At the r²SCAN+rVV10 level, TiO2(101) [P42/mnm] with a CsCl-type ThTe(111) overlayer (remark: this method failed a lab check: work of separation) shows an interfacial work of separation of 2.75 J m⁻².